Computed values

Ca$_2$Mg$_2$As$_2$O in I4/mmm, #139 by r²SCAN → electron effective mass for density of states calculations 0.35 m_e, density of states effective mass of holes m$_{dh}$ 1.67 m_e, smallest vertical gap to the next band up among states near the conduction band edge 0.89 eV, electron effective mass in the lightest direction 0.18 m_e, largest principal value of the conduction-band effective mass tensor 1.56 m_e, magnitude of the exchange splitting of the conduction band edge 0.00 eV